DFT results

[r2SCAN+rVV10] Na3Pr2NdSe6 (C2/m): distance between the nearest neodymium and selenium atoms = 2.96 Å, distance between the nearest praseodymium and selenium atoms = 2.98 Å, distance between the nearest sodium and selenium atoms = 3.03 Å